Q: What does r2SCAN meta-GGA give for Li3AuSe2 in Ibam?
A: The convex hull distance ΔE_hull is 2 meV atom⁻¹, the E_coh per atom is 3.29 eV per atom, the mass density is 5.32 g/cc and the formation energy per atom including spin-orbit coupling is -1.084 eV per atom.

Q: What does r2SCAN+U give for InNpSnCl6 in P-31c?
A: The saturation magnetic polarisation Js is 0.15 T.